DFT results

| Compound | Space group | Method | Result |
|---|---|---|---|
| RbCuTe | P63/mmc | the study of doping limits (r²SCAN+rVV10, against HSE06's band edges) | p-type dopability limit above the valence band edge -1.06 eV; upper limit of the Fermi level under n-type doping, measured down from the CBM 1.11 eV |
| TeSe₂ | C2, No. 5 | the study of doping limits (r²SCAN+rVV10, against HSE06's band edges) | p-type dopability limit above the valence band edge -0.38 eV |